Calculated properties

1. cubic Ba1 Bi1 Na1 O6 Ti1 in F-43m: TPSS computed lowest direct band-gap energy E$_{dir}$ 0.996 eV
2. ScNbSi$_2$ in #31: GGA-PBEsol unit-cell parameter a 3.659 Å, unit-cell edge length b 6.876 Å, lattice constant c 5.128 Å, crystallographic density D$_x$ 4.995 g/cm^3, mean distance to the closest neighbouring atom 2.520 Å, distance from silicon to the closest atom in its first coordination shell 2.408 Å
3. TaVS$_2$Se$_2$, 2D sheet, at the lattice parameters of TaNbS$_2$Se$_2$: WC spin polarization near the Fermi level 30.28 %, highest spin moment of any atom 1.275 Bohr magnetons
4. La$_2$BiAlO$_6$ in #123: r²SCAN near-Fermi-level density of states (DOS, window half-width ≈ 0.2 eV) 0.255 states/eV per atom